Computed values

With r²SCAN, we obtain for a periodically ordered alloy containing 1 Sb_Cu per 16 Cu lattice sites in Cu (Fm-3m) (Cu<sub>15</sub>Sb (neutral, Im-3m), loaded in tension along [110] with the transverse and shear stresses relaxed) a separation of the neighboring copper atoms pulled apart most under tensile loading to 0% strain of 2.507 angstrom, a separation of the neighboring copper atoms pulled apart most under tensile loading to 1% strain of 2.539 angstrom, a separation of the neighboring copper atoms pulled apart most under tensile loading to 2.5% strain of 2.587 angstrom, a separation of the neighboring copper atoms pulled apart most under tensile loading to 5% strain of 2.673 angstrom, a separation of the neighboring copper atoms pulled apart most under tensile loading to 6.2% strain of 2.718 angstrom and a separation of the neighboring copper atoms pulled apart most under tensile loading to 7.5% strain of 2.765 angstrom.